Simulation summary

Crystal  Case  Functional  Remark  Result
bare Ru(0001) slab  tetrakis(dimethylamido)hafnium adsorbed on a full inhibitor layer of methoxytrimethylsilane (bound by SiMe3(OMe) → SiC4H11O* + ½ H2; 2.5 per nm²), 1.57 nm² surface unit cell, gas-phase pressure of 10 Pa  transition-state theory on rev-vdW-DF2//r2SCAN+rVV10  not checked against measurements; with estimated vibrations  log₁₀ of the equilibrium fractional surface coverage of the undissociated molecule at 250 °C, reactions excluded -10.3
a-SiO2 with a surface OH coverage of 4.1 per nm²  bis(ethylcyclopentadienyl)ruthenium adsorbed on a full inhibitor layer of methanesulfonic acid (bound by MeSO3H + OH* → CH3SO3* + H2O; 3.4 per nm²), 1.45 nm² surface unit cell, gas-phase pressure of 10 Pa  transition-state theory on r2SCAN+rVV10  not checked against measurements; one patch of a glass that a learned potential made; the slab has a lower form; with estimated vibrations  log₁₀ of the equilibrium fractional surface coverage of the undissociated molecule at 250 °C, reactions excluded -7.7
clean TiN (100) facet  tetrakis(dimethylamido)zirconium adsorbed, 1.16 nm² surface unit cell, gas-phase pressure of 10 Pa  transition-state theory on optB88-vdW//r2SCAN+rVV10  not checked against measurements  log₁₀ of the equilibrium fractional surface coverage of the undissociated molecule at 250 °C, reactions excluded 0.0
amorphous Si3N4 film surface with NH2 and NH site densities of 4.3 and 4.3 nm⁻², respectively  MoCl5 adsorbed on a full inhibitor layer of CF3COOH (bound by CF3COOH + NH2* → C2O2F3* + NH3; 3.4 per nm²), less one molecule per cell,, 1.16 nm² surface unit cell, gas-phase pressure of 10 Pa  transition-state theory on HSE06-D3(BJ)//r2SCAN+rVV10  not checked against measurements; one patch of a glass that a learned potential made; the slab has a lower form; with estimated vibrations  log₁₀ of the equilibrium fractional surface coverage of the undissociated molecule at 400 °C, reactions excluded -5.5
a-Al2O3 with a surface OH coverage of 7.2 per nm²  MoO2Cl2 adsorbed on a full inhibitor layer of (dimethylamino)trimethylsilane (bound by SiMe3(NMe2) + H* → SiC3H9* + C2H7N; 2.7 per nm²), 1.11 nm² surface unit cell, gas-phase pressure of 10 Pa  transition-state theory on optB88-vdW//r2SCAN+rVV10  not checked against measurements; one patch of a glass that a learned potential made; the slab has a lower form; with estimated vibrations  log₁₀ of the equilibrium fractional surface coverage of the undissociated molecule at 400 °C, reactions excluded -7.5
bare W(110)  tris(dimethylamino)(methyl)silane adsorbed, 1.13 nm² cell, gas at 10 Pa  transition-state theory on rev-vdW-DF2//r2SCAN+rVV10  this method missed its lab check on desorption  log₁₀ of the equilibrium fractional surface coverage of the undissociated molecule at 250 °C, reactions excluded -2.9
Cu(100), with half a layer of Cl in fourfold hollows (c(2×2))  H2 adsorbed, 1.01 nm² surface unit cell, gas-phase pressure of 10 Pa  transition-state theory on rev-vdW-DF2//r2SCAN+rVV10  not checked against measurements  log₁₀ of the equilibrium fractional surface coverage of the undissociated molecule at 250 °C, reactions excluded -6.7
hydroxylated m-ZrO2(-111) with 4.5 bridging OH/nm²  bis(ethylcyclopentadienyl)ruthenium adsorbed on a full inhibitor layer of ethanol (bound by EtOH + OH* → C2H5O* + H2O; 4.5 per nm²), 1.33 nm² surface unit cell, gas-phase pressure of 10 Pa  transition-state theory on optB88-vdW//r2SCAN+rVV10  not checked against measurements; with estimated vibrations  log₁₀ of the equilibrium fractional surface coverage of the undissociated molecule at 250 °C, reactions excluded -6.7
bare Mo(110) slab  triethylaluminium adsorbed, 1.12 nm² surface unit cell, gas-phase pressure of 10 Pa  transition-state theory on r2SCAN+rVV10  -  log₁₀ of the equilibrium fractional surface coverage of the undissociated molecule at 250 °C, reactions excluded 0.0
a-HfO2 with a surface OH coverage of 6.7 per nm²  MoO2Cl2 adsorbed on a full inhibitor layer of butanethiol (bound by BuSH + OH* → C4H9S* + H2O; 3.3 per nm²), 1.19 nm² surface unit cell, gas-phase pressure of 10 Pa  transition-state theory on optB88-vdW//r2SCAN+rVV10  not checked against measurements; one patch of a glass that a learned potential made; with estimated vibrations  log₁₀ of the equilibrium fractional surface coverage of the undissociated molecule at 400 °C, reactions excluded -4.9